DFT results

1. orthorhombic PdNiGe2 (010) (Pmc21, no. 26), 6.0 Å film: GGA-PBEsol density of states within about 0.2 eV of the Fermi level 0.540 states/eV per atom
2. hexagonal tungsten(IV) oxide (P63/mmc, no. 194), freestanding sheet, 2 layers: PBE0@PBE calculated band gap 2.61 eV